{"compound": "Cu2CdSiSe3S", "space_group": "#8", "system": "In atom occupying a Cd lattice site", "method": "hybrid DFT (HSE06)", "(0/+) CTL above the VBM [eV]": 1.44, "(0/+) CTL below the CBM [eV]": 0.24, "(-/0) CTL above the VBM [eV]": 1.44, "(-/0) CTL below the CBM [eV]": 0.23}
{"compound": "FeNb2S4", "space_group": "P-3m1", "method": "DFT (r2SCAN)", "Neel temperature [K]": 87, "molecular-field ordering temperature [K]": 111, "θCW [K]": 79, "magnon bandwidth [meV]": 23}
{"compound": "Sc6AuC4", "space_group": "#63", "system": "197Au Mössbauer parameters", "method": "DFT (r2SCAN)", "gold quadrupole splitting Δ [mm/s]": 3.07, "principal component of the electric field gradient at the gold site [×10²¹ V/m²]": 26.5, "asymmetry parameter of the electric field gradient at Au": 0.76}
{"compound": "CoPtAsO6", "space_group": "#163", "method": "hybrid DFT (HSE06)", "maximum absolute local magnetic moment on Co (atomic-sphere integration) [μ_B]": 3.20, "maximum absolute local magnetic moment on O (atomic-sphere integration) [μ_B]": 0.12}
{"compound": "KLiSO4", "space_group": "P63", "method": "DFT (r2SCAN)", "rms vibrational amplitude of potassium along a single axis at T = 298 K [Å]": 0.137, "rms vibrational amplitude of lithium along a single axis at T = 298 K [Å]": 0.125, "rms vibrational amplitude of sulfur along a single axis at T = 298 K [Å]": 0.099, "rms vibrational amplitude of oxygen along a single axis at T = 298 K [Å]": 0.164}
{"compound": "Ho3Os4Si13", "space_group": "#223", "system": "189Os Mössbauer parameters", "method": "DFT (r2SCAN)", "osmium nuclear quadrupole coupling e²Qq [mm/s]": -0.99, "principal component of the electric field gradient at the osmium site [×10²¹ V/m²]": -1.40, "asymmetry parameter of the electric field gradient at Os": 0.00}
{"compound": "bismuth titanate", "space_group": "#7", "system": "neutral Ti vacancy, lattice site 2a (0.83 0.25 0.49), μ_Ti at the Ti-rich limit", "method": "DFT (r2SCAN)", "defect formation enthalpy ΔHf [eV]": 12.02}
{"compound": "CaIrGa3", "space_group": "#107", "method": "DFT (r2SCAN)", "Ir quadrupolar coupling constant CQ (absolute value) [MHz]": 41.8, "highest-frequency Ir NQR line [MHz]": 20.9}
{"compound": "Fe2OsCl8", "space_group": "#2", "method": "r2SCAN+U+rVV10", "cell volume per atom [Å³/atom]": 23.0}
{"compound": "Tl3Y3USe8", "space_group": "#166", "method": "r2SCAN+rVV10", "Tl 6s electron count per atom (filled states)": 1.9, "thallium 6s band centre (filled states only, valence band top at zero) [eV]": -4.67, "Tl 6p electron count per atom (filled states)": 0.9, "Y 4d electron count per atom (filled states)": 1.8, "U 6d electron count per atom (filled states)": 2.3, "U 5f electron count per atom (filled states)": 2.9}
{"compound": "GdPdAuSi2", "space_group": "I-4m2", "method": "DFT (r2SCAN)", "principal component of the electric field gradient at the gold site [×10²¹ V/m²]": -4.02, "asymmetry parameter of the electric field gradient at Au": 0.02, "Au quadrupolar coupling constant CQ (absolute value) [MHz]": 53.1, "highest-frequency Au NQR line [MHz]": 26.6}
{"compound": "Ba2HgPuS5", "space_group": "#9", "method": "r2SCAN+rVV10", "dNN(Hg–S) [Å]": 2.43, "dNN(Pu–S) [Å]": 2.63, "dNN(Ba–S) [Å]": 3.09}
{"compound": "CoNi2", "space_group": "#11", "method": "r2SCAN + spin-orbit coupling", "magnetic anisotropy energy density [MJ/m³]": 0.46, "MAE [meV per magnetic atom]": 0.030, "anisotropy field Ba [T]": 0.95, "hardness parameter κ": 0.63, "upper limit of the energy product [kJ/m³]": 293}
{"compound": "CaZrGeO5", "space_group": "P-1", "system": "Al on Ge's site, in the growth that favours it most", "method": "r2SCAN with HSE06 band edges", "formation energy for EF in the middle of the band gap [eV]": 0.79}
{"compound": "SrCa2Ge", "space_group": "#63", "method": "DFT (r2SCAN)", "DOS(EF) [per eV per atom]": 0.21, "band-structure Sommerfeld coefficient γ_band [mJ/(mol K²)]": 1.92}
{"compound": "GdHS", "space_group": "#187", "method": "r2SCAN + spin-orbit coupling", "m_orb(Gd) for M ∥ c [μ_B]": 0.012, "orbital moment of Gd for a-axis magnetisation [μ_B]": 0.011}
{"compound": "Ca4IrSb", "space_group": "#15", "method": "DFT (r2SCAN)", "principal component of the electric field gradient at the iridium site [×10²¹ V/m²]": -30.7, "asymmetry parameter of the electric field gradient at Ir": 0.41, "Ir quadrupolar coupling constant CQ (absolute value) [MHz]": 606, "highest-frequency Ir NQR line [MHz]": 312, "principal component of the electric field gradient at the antimony site [×10²¹ V/m²]": 8.98, "asymmetry parameter of the electric field gradient at Sb": 0.01}
{"compound": "Ca4TiN4", "space_group": "#2", "method": "r2SCAN + spin-orbit coupling", "intrinsic S at T = 900 K (DOS scattering model) [μV/K]": -1061}
{"compound": "Mg3PdAu2", "space_group": "P4/mmm", "method": "DFT (r2SCAN)", "Au quadrupolar coupling constant CQ (absolute value) [MHz]": 9.13, "highest-frequency Au NQR line [MHz]": 4.56}
{"compound": "Sr2Cu3AgSn4", "space_group": "#115", "method": "DFT (r2SCAN)", "shear modulus [GPa]": 22.1, "A^U": 0.31}
{"compound": "PdV4S8", "space_group": "#119", "method": "DFT (r2SCAN)", "plasma energy [eV]": 1.29, "root mean square (RMS) electron velocity on the Fermi surface [×10⁵ m/s]": 2.60, "ρλ [×10⁻¹⁶ Ω m²]": 90.7, "minimum plasma frequency [eV]": 1.21, "largest intraband plasma frequency [eV]": 1.32, "ρ0λ along the best axis [×10⁻¹⁶ Ω m²]": 86.7}
{"compound": "Te(10-10) (P3121)/BiOF(001) (P4/nmm) interface", "method": "r2SCAN+rVV10 with HSE06 band edges", "remark": "this method missed its lab check", "conduction band lineup (Te measured from BiOF) [eV]": -1.14}
{"compound": "Mg2NbN3", "space_group": "#15", "system": "Nb-on-Mg antisite defect, at the chemical potential limit most favorable to the defect", "method": "r2SCAN with HSE06 band edges", "remark": "further charges may be stable", "formation energy for EF in the middle of the band gap [eV]": -0.47}
{"compound": "LaNi3Si", "space_group": "#99", "method": "DFT (r2SCAN)", "A^U": 0.57}